First-principles data

At the r²SCAN+rVV10 level, Ni2PdIn2 (space group P3m1) shows a V/N of 16.2 Å³ per atom.